Calculated properties

Compound	System	Method	Remark	Lasting energy change (of the relaxed slab holding the N and whatever left it, at rest, over the untouched slab and the free projectile) [eV]
p(2×2) asymmetric-dimer model of clean Si(100)	one impact of a neutral 25 eV N atom, at normal incidence, lateral offsets 1.79 Å from Si at the top and 0.84 Å from Si 1.4 Å down from the top, surface at 0 K	r2SCAN	not checked against measurements; not converged with the k-mesh; one trajectory, not a mean	1.50